Calculated properties

Si(100)-(2×1) with each dimer carrying OH on one atom and H on the other, OH always on the same side of the row, reaction O-H* + O-Si(SiCl3)Cl2* → (O)2Si(SiCl3)Cl* + HCl (later ligand exchange; following O-H* + Si2Cl6 → O-Si(SiCl3)Cl2* + HCl; the grafted Si is bonded to one O of the surface; SiCl3 = trichlorosilyl), A = 1.18 nm² per surface cell / ωB97M-V//r²SCAN+rVV10 with a CCSD(T) cluster correction (remark: not checked against measurements; may be largely strain) / reaction energy (to the separated products) 0.47 eV / reaction energy (to the adsorbed products, before desorption) 0.65 eV
clean Mo(110) surface, MoOCl4 adsorbed on a full inhibitor layer of trimethoxy(propyl)silane (bound by Si(nPr)(OMe)3 → SiC5H13O2* + CH2O* + ½ H2; 2.0 per nm²), less one molecule per cell,, A = 1.54 nm² per cell / optB88-vdW//r²SCAN+rVV10 (remark: not checked against measurements; its electronic state is in doubt) / molecular adsorption energy (negative if bound) -6.20 eV
Sc-doped layered hexagonal GaN (25% of cation sites, layers held flat), lattice-matched in plane to wurtzite (0001), biaxially strained by +1%, one SQS supercell (Ga₃₆Sc₁₂N₄₈) / r²SCAN+rVV10 (remark: not checked against measurements) / energy relative to the wurtzite film 331.2 meV per formula unit
P42/nmc tetragonal Hf₀.₅Zr₀.₅O₂, Y on 6.25% of cation sites, compensating O vacancies on 1.56% of O sites, in-plane lattice fixed to the polar phase's (111) plane at +3% biaxial strain, most stable orientation of this phase, one Hf₁₅Zr₁₅Y₂O₆₃ special quasirandom structure / r²SCAN+rVV10 (remark: the tetragonal cell is distorted, and is tetragonal only on average) / mean Bader charge of Y 2.27 e / mean Bader charge of Hf 2.73 e / mean Bader charge of Zr 2.69 e / mean Bader charge of O -1.36 e
GaN (wurtzite), Sc content 16.7% of cation sites, (0001) film, ε_xx = ε_yy = +2%, single SQS cell (Ga₄₀Sc₈N₄₈) / r2SCAN meta-GGA (remark: not checked against measurements) / electromechanical coupling kt² 7.8 %
Ir in place of one Si atom in the top plane of the Si-terminated C54-TiSi2(111) surface, axes a < b < c / BEEF-vdW on rescaled rev-vdW-DF2 geometries (remark: the same calculation in rev-vdW-DF2 missed its lab check on pure metals; the clean surface is partly reconstructed) / substitution energy (Ir taken from solid Ir, Si returned to solid Si) 0.60 eV / segregation energy (from the like site 4.4 Å deep, negative if this site is favored) 0.02 eV
a-SiO₂ (4.1 OH/nm²), reaction O-H* + Hf(OtBu)4 → O-Hf(OtBu)3* + tBuOH (Hf(OtBu)4 = tetrakis(tert-butoxo)hafnium) at a full inhibitor layer of trimethoxy(propyl)silane (bound by Si(nPr)(OMe)3 + H* → SiC5H13O2* + CH4O; 2.8 per nm²), A = 1.45 nm² per cell / rev-vdW-DF2//r²SCAN+rVV10 (remark: not checked against measurements; from a constrained structure, not a true saddle; one patch of a glass that a learned potential made; the slab has a lower form) / transition-state energy (relative to the separated reactants) 4.27 eV / activation barrier (from the adsorbed state) 5.06 eV
Al in Fm-3m, interstitial-substitutional N-S pair, with S replacing Al and displaced from the ideal lattice site,, 108-site supercell, N–S distance 3.15 Å, no shared host neighbors, N coordinated by 4 Al and S by 3 Al / RPBE on rescaled r²SCAN geometries (remark: not checked against measurements; takes r2SCAN's k-mesh correction, which is too large for this functional; may include binding to the vacancy beside S) / binding energy (positive if they attract) 0.386 eV
Ga₂O₃ in the amorphous phase, Ga atom (neighbours O at 1.81, 1.83, 1.86 and 1.91 Å; nearest metal Ga at 3.02 Å; 2.25 Å from the defect) at an O vacancy (charge +1; the missing O was bonded to 3 Ga; nearest metals Ga at 1.9 Å, Ga at 2.3 Å, Ga at 2.5 Å, Ga at 2.7 Å and Ga at 2.9 Å) / HSE06 on r²SCAN geometries (remark: not checked against measurements; a learned potential made the glass; the structure isn't a minimum in HSE06; this method's Ga and In couplings were 30 to 70% too small in two measured radicals; the isotropic part lacks core polarization; this form is never the stable one in HSE06) / isotropic ⁶⁹Ga hyperfine coupling 39.7 MHz / principal ⁶⁹Ga hyperfine value (smallest in size) 37.1 MHz / principal ⁶⁹Ga hyperfine value (middle in size) 37.3 MHz / principal ⁶⁹Ga hyperfine value (largest in size) 44.8 MHz
gaseous InCl(NMe3)⁻, doublet, anion of: chloro(trimethylamine)indium / ωB97X-D3(BJ) / In-Cl distance 2.622 Å / In-N distance 2.790 Å / Cl-In-N angle 81 degrees
formation of Ta(HF)(NH)F₃* from Ta(NH₂)F₄* on the N-terminated (10-11) facet of ε-phase TaN / RPBE//rev-vdW-DF2 / activation barrier from the adsorbed reactant 1.56 eV
monoclinic HfO₂, indium-on-hafnium substitution (In_Hf), charge +1, spin 1, about C1 symmetry, nucleus: In with 7 O at 2.08 to 2.50 Å, part of the defect, 2.21 Å from the atom with the most spin / PBEsol on HSE06 geometries (remark: a lower, rearranged state exists) / net spin on the atom (in its Voronoi cell) 0.000 electrons
gas-phase reaction AlMe2(Me-amd) → AlMe(Me-amd) + Me, Me-amd: N,N'-dimethylacetamidinato / a collision-limit estimate on ωB97M(2)//PBE0-D3(BJ) (remark: not checked against measurements) / log10 of an upper bound on the high-pressure rate constant in s⁻¹ (200 °C) -21.5 / log10 of an upper bound on the high-pressure rate constant in s⁻¹ (300 °C) -14.5 / log10 of an upper bound on the high-pressure rate constant in s⁻¹ (400 °C) -9.6
reaction Ir(MeCp)(chd)* + O* → Ir(MeCp)* + cyclo[CH(O)CHCH2CH2CHCH]* on Ir(111), chd: 1,3-cyclohexadiene / r²SCAN+rVV10//rev-vdW-DF2 (remark: the same calculation in rev-vdW-DF2 missed its lab check; the path may rise further; only an estimate, as no saddle converged) / activation barrier from the separately adsorbed reactants 1.14 eV
the reaction CF3C(O)CHC(CF)O* → CC(O)CHC(CF3)O* + F* on Ru(0001) / rev-vdW-DF2 (remark: not checked against measurements) / reaction energy (each species adsorbed separately) -0.72 eV
non-crystalline In-Ga-Zn oxide with In, Ga and Zn in a 1:2:1 molar ratio / G0W0@r²SCAN (remark: a learned potential made the glass; larger cells give narrower gaps) / theoretical gap with tail states 3.27 eV